{"formula": "orthorhombic AlCuS2", "sg": "No. 26", "xc": "r2SCAN+rVV10", "density [g/cm³]": 3.53, "energy above competing phases [meV/atom]": 13, "cohesive energy [eV/atom]": 4.46, "measured": "AlCuS2 (I-42d): density = 3.45 g/cm³"}
{"formula": "Pb5Ti4O13", "sg": "C2", "xc": "r2SCAN+rVV10", "energy of formation [eV/atom]": -2.47}
{"formula": "orthorhombic Be2CdS3", "sg": "No. 36", "xc": "hybrid DFT (HSE06)", "energy of formation [eV/atom]": -1.02}
{"formula": "rhombohedral ordered Hg0.25Cd0.75Te0.25Se0.75", "sg": "No. 160", "xc": "r2SCAN+rVV10", "energy of formation [eV/atom]": -0.55}
{"formula": "KNa7", "sg": "Fm-3m", "xc": "DFT (r2SCAN)", "volume [Å³/atom]": 42.0}
{"formula": "A15 Mo3Al", "sg": "Pm-3n", "xc": "DFT-PBEsol", "density [g/cm³]": 8.78, "energy above competing phases [meV/atom]": -130, "states at Fermi level [per eV per atom]": 0.42, "measured": "density = 8.2 g/cm³"}
{"formula": "orthorhombic GeO4Ti", "sg": "No. 65", "xc": "DFT (r2SCAN)", "computed band gap [eV]": 1.71}
{"formula": "tetragonal BaHf3Te3Y2", "sg": "No. 139", "xc": "DFT (r2SCAN)", "energy of formation [eV/atom]": -1.00}
{"formula": "orthorhombic N4O4Si5", "sg": "No. 31", "case": "(1 0 0) surface plane", "xc": "DFT (r2SCAN)", "remark": "may be polar", "surface energy [J/m2]": 2.38}
{"formula": "B9C3N8", "sg": "C2/m", "xc": "DFT (r2SCAN)", "net moment [μB/atom]": 0.00}
{"formula": "tetragonal Si11Tc6W42", "sg": "No. 99", "xc": "DFT (r2SCAN)", "net moment [μB/atom]": 0.00}
{"formula": "orthorhombic Cs2CuMnS2Se2", "sg": "No. 43", "case": "(1 3 0) surface plane", "xc": "DFT (r2SCAN)", "surface energy [J/m2]": 0.21}
{"formula": "monoclinic GeKNa3Nb2O12Te", "sg": "No. 12", "xc": "DFT-PBEsol", "net moment [μB/atom]": 0.00}
{"formula": "orthorhombic Co2CuHfInSn2Ta2", "sg": "No. 44", "xc": "DFT (r2SCAN)", "shear modulus [GPa]": 85, "Young's modulus [GPa]": 215}
{"formula": "orthorhombic HfPbS3", "sg": "No. 62", "xc": "HSEsol", "computed band gap [eV]": 1.56}
{"formula": "LaTh3C4", "sg": "Cm", "xc": "r2SCAN+rVV10", "remark": "the magnetic order is undecided", "net moment [μB/atom]": 0.09}
{"formula": "orthorhombic BaCu2O4", "sg": "No. 62", "xc": "DFT (r2SCAN)", "shear modulus [GPa]": 26, "Young's modulus [GPa]": 68}
{"formula": "TaPd2Cu", "sg": "Pmmn", "xc": "DFT (r2SCAN)", "bulk modulus [GPa]": 216}
{"formula": "rhombohedral Be2O4Ti", "sg": "No. 148", "case": "(10-10) surface plane", "xc": "DFT (r2SCAN)", "surface energy [J/m2]": 1.41}
{"formula": "monoclinic ordered Sr0.25Ca0.75TiO3", "sg": "No. 6", "case": "(0 0 1) surface plane", "xc": "DFT (r2SCAN)", "surface energy [J/m2]": 1.15}
{"formula": "SrY4Si3O13", "sg": "P21/m", "case": "(110) surface", "xc": "DFT (r2SCAN)", "surface energy [J/m2]": 1.21}
{"formula": "trigonal N18Na8Ta9", "sg": "No. 162", "case": "(0001) surface plane", "xc": "DFT (r2SCAN)", "work function [eV]": 1.99}
{"formula": "monoclinic Al17N3O21", "sg": "No. 8", "case": "hydrogen in an interstitial position (H_i)", "xc": "the study of a defect in HSE06 (with r2SCAN+rVV10's lattice and size correction)", "formation energy of interstitial H⁺ at the valence-band top, from H2 gas, by HSE06 [eV]": -1.71}
{"formula": "monoclinic Al3CrFeMnSi3", "sg": "No. 12", "case": "hydrogen in an interstitial position (H_i)", "xc": "DFT (r2SCAN)", "volume that one added H atom takes up [Å³]": 3.9, "change of the cell's net moment with one H atom added [μB]": 1}